Simulation summary

Within r²SCAN, SrPbHgO2Cl2 (Cm, No. 8) is found to have a volume of 22.1 Å^3/atom.